Simulation summary

HSE06 run on wurtzite GaN (P63mc), N on Ga's site, charge -2, spin 1, about C1 symmetry, nucleus: Ga with 4 N at 1.93 to 1.96 Å, 5.55 Å from the atom with the most spin (remark: the state is in doubt; the ground state is unsure; the isotropic part lacks core polarization) finished: isotropic hf interaction constant a of ⁶⁹Ga = 7.92 MHz, axial hyperfine coupling constant b of ⁶⁹Ga (with A∥ = a + 2b) = 0.56 MHz